Simulation summary

## SiC (P3m1, trigonal), +3% equibiaxial strain in (11-20)
BEEF-vdW results
total energy per atom referenced to zero strain: 30.14 meV per atom
half-trace of the in-plane stress tensor (compression negative): 14.74 GPa

## AgAuSn8 (C222, orthorhombic), +1% equibiaxial strain in (100)
r2SCAN results
remark: doubtful
total energy per atom referenced to zero strain: 1.493 meV per atom